TaSn3S4Se4 (space group P2/m), neutral Se vacancy (next to 3 Sn), 24-atom cell, from the pure elements by LDA (remark: doubtful: it includes the strain energy of another functional's geometry) => ΔEf 1.6 eV
HfSnGe2O8 (space group C2/m), neutral O vacancy (next to 1 Ge, 1 Hf and 1 Sn), 36-atom cell, from the pure elements by LDA (remark: doubtful: it includes the strain energy of another functional's geometry) => ΔEf 4.7 eV